{"formula": "magnesium vanadium oxide (MgV2O5)", "sg": "No. 63", "case": "(100)-oriented surface", "xc": "r2SCAN+rVV10", "surface energy [J/m2]": 1.17}
{"formula": "(131) calcium ferrite surface", "sg": "No. 63", "xc": "r2SCAN", "surface energy [J/m2]": 0.98}
{"formula": "(110) Ga2TeSe2 surface", "sg": "No. 109", "xc": "r2SCAN+rVV10", "surface energy [J/m2]": 0.53}
{"formula": "(110) D03 FeCo3 surface", "xc": "r2SCAN", "surface energy [J/m2]": 2.45}
{"formula": "Ba-Ir-In compound BaIrIn6", "sg": "No. 123", "case": "(103)-oriented surface", "xc": "r2SCAN", "surface energy [J/m2]": 0.76}
{"formula": "holmium yttrium oxide (HoY7O12)", "sg": "No. 24", "case": "(110)-oriented surface", "xc": "r2SCAN", "surface energy [J/m2]": 1.36}
{"formula": "nickel silicide (Ni4Si)", "sg": "No. 65", "case": "(151)-oriented surface", "xc": "r2SCAN", "surface energy [J/m2]": 2.04}
{"formula": "Ca2Pd3Al", "sg": "R-3m", "case": "(01-12) surface", "xc": "r2SCAN", "surface energy [J/m2]": 1.08}